Simulation summary

V4Fe4Zn3Cu (I4mm) | SevenNet-0 (machine-learned potential) | arithmetic mean of the Voigt and Reuss shear moduli 38.02 GPa | polycrystalline Young's modulus (Hill) 106.5 GPa | C11 239.5 GPa | C12 163.2 GPa | C13 146.3 GPa | C33 212.9 GPa